{"compound": "orthorhombic V₂WC₃(001) slab", "space_group": "Immm, #71", "method": "r2SCAN", "E_surf [J/m²]": 1.34}
{"compound": "cubic iridium trifluoride(310) slab", "space_group": "Im3̄, #204", "method": "r²SCAN+rVV10", "remark": "may be polar", "E_surf [J/m²]": 0.94}
{"compound": "Ca7Sc2O10", "space_group": "C2/m", "system": "(11-2) surface", "method": "r2SCAN", "E_surf [J/m²]": 0.79}
{"compound": "monoclinic Ba₂Pd₃PtTl₂In₂(013) slab", "space_group": "Pm, #6", "method": "r2SCAN", "E_surf [J/m²]": 0.71}